DFT results

Compound	Space group	Case	Theory	Theoretical direct band gap [eV]	measured
Si (elemental silicon)	P2_1/m, #11	(001) slab, 15.7 Å film, hydrogen-capped	TASK	0.728	bulk Si (diamond structure, Fd-3m): smallest direct gap = 3.35 eV (at Gamma point)
BeCu2Br4	I-42m	-	sX-LDA	4.020	-